Au<sub>2</sub>GeSSe<sub>2</sub> (Imm2, orthorhombic)
functional: r2SCAN meta-GGA
density of states within about 0.2 eV of the Fermi energy: 0.374 states/eV per atom